cubic Al₃InP₄ [No. 215], Ag_Al, an ordered alloy by DD-RSH-CAM => shortest Ag–P bond length, q = +1 2.46 Å, Ag displacement from the ideal lattice site, charge state +1 0.11 Å, shortest Ag–P bond length, q = 0 2.49 Å, Ag displacement from the ideal lattice site, charge state 0 0.02 Å, shortest Ag–P bond length, q = -1 2.49 Å, Ag displacement from the ideal lattice site, charge state -1 0.01 Å